Computed values

PBE0-D3(BJ)//ωB97X-D3(BJ) predicts that gaseous Fe(C4H6)(CO)⁻ (quartet, anion of: (butadiene)(carbonyl)iron) (remark: the doublet is spin-contaminated, so the true gap may differ much) has a relative electronic energy of the doublet state (quartet = 0) of 0.42 eV. PBE0-D3(BJ)//ωB97X-D3(BJ) predicts that gaseous TaMe⁺ (quartet, cation of: methyltantalum) (remark: the doublet is spin-contaminated, so the true gap may differ much) has a relative electronic energy of the doublet state (quartet = 0) of 0.37 eV. r2SCAN-D4//ωB97X-D3(BJ) predicts that gaseous WF3 (name: tungsten trifluoride) (remark: the doublet is spin-contaminated, so the true gap may differ much; a ground state's spin is unsure) has a relative electronic energy of the doublet state (quartet = 0) of 0.17 eV. r2SCAN-D4//ωB97X-D3(BJ) gives gaseous RuCl(OH)⁺ (quartet, cation of: chloro(hydroxo)ruthenium) (remark: the doublet is spin-contaminated, so the true gap may differ much) a relative electronic energy of the doublet state (quartet = 0) of 0.44 eV. ωB97M-V//ωB97X-D3(BJ) predicts that gaseous Mo(CO)(NH3)⁻ (quartet, anion of: ammine(carbonyl)molybdenum) (remark: the doublet is spin-contaminated, so the true gap may differ much; spin-contaminated) has a relative electronic energy of the doublet state (quartet = 0) of 0.46 eV. B2GP-PLYP-D3(BJ)//ωB97X-D3(BJ) predicts that gaseous W(NH2)2⁺ (quartet, cation of: diamidotungsten) (remark: the doublet is spin-contaminated, so the true gap may differ much) has a relative electronic energy of the doublet state (quartet = 0) of 0.39 eV. ωB97M-V//ωB97X-D3(BJ) gives gaseous Fe(CO)3(N2)⁺ (quartet, cation of: tricarbonyl(dinitrogen)iron) (remark: a ground state's spin is unsure) a relative electronic energy of the doublet state (quartet = 0) of 0.23 eV. B2GP-PLYP-D3(BJ)//ωB97X-D3(BJ) predicts that gaseous PtS2⁺ (quartet, rearranged, cation of: platinum disulfide) (remark: the doublet is spin-contaminated, so the true gap may differ much; a ground state's spin is unsure) has a relative electronic energy of the doublet state (quartet = 0) of -0.09 eV. r2SCAN-D4//ωB97X-D3(BJ) gives gaseous W(NO) (name: nitrosyltungsten) (remark: the doublet is spin-contaminated, so the true gap may differ much; a ground state's spin is unsure) a relative electronic energy of the doublet state (quartet = 0) of 0.23 eV. ωB97M-V//ωB97X-D3(BJ) predicts that gaseous Mo(CO)2(N2)⁺ (quartet, cation of: dicarbonyl(dinitrogen)molybdenum) (remark: a ground state's spin is unsure) has a relative electronic energy of the doublet state (quartet = 0) of 0.14 eV. r2SCAN-D4//ωB97X-D3(BJ) predicts that gaseous Nb(OMe)2 (name: dimethoxoniobium) (remark: the doublet is spin-contaminated, so the true gap may differ much) has a relative electronic energy of the doublet state (quartet = 0) of 0.44 eV. r2SCAN-D4//ωB97X-D3(BJ) gives gaseous Nb(OEt)2 (name: diethoxoniobium) (remark: the doublet is spin-contaminated, so the true gap may differ much) a relative electronic energy of the doublet state (quartet = 0) of 0.43 eV. r2SCAN-D4//ωB97X-D3(BJ) predicts that gaseous MoSF2⁻ (quartet, anion of: difluorosulfidomolybdenum) has a relative electronic energy of the doublet state (quartet = 0) of 0.26 eV. ωB97M-V//ωB97X-D3(BJ) gives gaseous NiF(OH)⁺ (quartet, cation of: fluoro(hydroxo)nickel) (remark: the doublet is spin-contaminated, so the true gap may differ much) a relative electronic energy of the doublet state (quartet = 0) of 0.23 eV. r2SCAN-D4//ωB97X-D3(BJ) predicts that gaseous FeI(CO)2 (name: dicarbonyliodoiron) has a relative electronic energy of the doublet state (quartet = 0) of 0.00 eV. r2SCAN-D4//ωB97X-D3(BJ) gives gaseous CuO2 (name: copper dioxide) (remark: the doublet is spin-contaminated, so the true gap may differ much; a ground state's spin is unsure) a relative electronic energy of the doublet state (quartet = 0) of 0.00 eV. r2SCAN-D4//ωB97X-D3(BJ) predicts that gaseous TaMeCl (name: chloro(methyl)tantalum) (remark: the doublet is spin-contaminated, so the true gap may differ much; a ground state's spin is unsure) has a relative electronic energy of the doublet state (quartet = 0) of 0.04 eV. r2SCAN-D4//ωB97X-D3(BJ) gives gaseous PdCl2⁺ (quartet, cation of: palladium dichloride) (remark: the doublet is spin-contaminated, so the true gap may differ much) a relative electronic energy of the doublet state (quartet = 0) of 0.34 eV. PBE0-D3(BJ)//ωB97X-D3(BJ) gives gaseous WClBr2 (name: dibromochlorotungsten) (remark: the doublet is spin-contaminated, so the true gap may differ much) a relative electronic energy of the doublet state (quartet = 0) of 0.59 eV. PBE0-D3(BJ)//ωB97X-D3(BJ) gives gaseous ReO(OH)⁺ (quartet, cation of: hydroxooxorhenium) (remark: the doublet is spin-contaminated, so the true gap may differ much) a relative electronic energy of the doublet state (quartet = 0) of 0.56 eV. B2GP-PLYP-D3(BJ)//ωB97X-D3(BJ) gives gaseous Re(O)Me⁺ (quartet, cation of: methyloxorhenium) (remark: the doublet is spin-contaminated, so the true gap may differ much; a ground state's spin is unsure) a relative electronic energy of the doublet state (quartet = 0) of -0.01 eV. r2SCAN-D4//ωB97X-D3(BJ) gives gaseous W(CO)2(NH3)⁺ (quartet, cation of: amminedicarbonyltungsten) a relative electronic energy of the doublet state (quartet = 0) of 0.19 eV. B2GP-PLYP-D3(BJ)//ωB97X-D3(BJ) predicts that gaseous MoCl2(NCMe)2⁺ (quartet, cation of: bis(acetonitrile)dichloromolybdenum) has a relative electronic energy of the doublet state (quartet = 0) of 0.33 eV. r2SCAN-D4//ωB97X-D3(BJ) gives gaseous Mo(NtBu)⁻ (quartet, anion of: (tert-butylimido)molybdenum) (remark: the doublet is spin-contaminated, so the true gap may differ much) a relative electronic energy of the doublet state (quartet = 0) of 0.40 eV. PBE0-D3(BJ)//ωB97X-D3(BJ) predicts that gaseous TaH2 (name: tantalum dihydride) (remark: the doublet is spin-contaminated, so the true gap may differ much; a ground state's spin is unsure) has a relative electronic energy of the doublet state (quartet = 0) of 0.28 eV. ωB97M-V//ωB97X-D3(BJ) predicts that gaseous MoCp(OMe)⁺ (quartet, cation of: (cyclopentadienyl)(methoxo)molybdenum) (remark: the doublet is spin-contaminated, so the true gap may differ much) has a relative electronic energy of the doublet state (quartet = 0) of 0.41 eV. r2SCAN-D4//ωB97X-D3(BJ) gives gaseous VOF⁻ (quartet, anion of: fluorooxovanadium) (remark: the doublet is spin-contaminated, so the true gap may differ much) a relative electronic energy of the doublet state (quartet = 0) of 0.46 eV. r2SCAN-D4//ωB97X-D3(BJ) predicts that gaseous V(OH)3⁻ (quartet, anion of: trihydroxovanadium) (remark: the doublet is spin-contaminated, so the true gap may differ much) has a relative electronic energy of the doublet state (quartet = 0) of 0.35 eV. PBE0-D3(BJ)//ωB97X-D3(BJ) gives gaseous PtF4⁺ (quartet, cation of: platinum tetrafluoride) (remark: the doublet is spin-contaminated, so the true gap may differ much) a relative electronic energy of the doublet state (quartet = 0) of 0.38 eV. PBE0-D3(BJ)//ωB97X-D3(BJ) gives gaseous Ir(O)H⁺ (quartet, cation of: hydridooxoiridium) (remark: the doublet is spin-contaminated, so the true gap may differ much) a relative electronic energy of the doublet state (quartet = 0) of 0.37 eV. B2GP-PLYP-D3(BJ)//ωB97X-D3(BJ) predicts that gaseous Ta(SH)⁺ (quartet, cation of: (sulfanyl)tantalum) (remark: the doublet is spin-contaminated, so the true gap may differ much) has a relative electronic energy of the doublet state (quartet = 0) of 0.28 eV. B2GP-PLYP-D3(BJ)//ωB97X-D3(BJ) gives gaseous NiO2⁻ (quartet, anion of: nickel dioxide) (remark: the doublet is spin-contaminated, so the true gap may differ much; a ground state's spin is unsure) a relative electronic energy of the doublet state (quartet = 0) of 0.68 eV.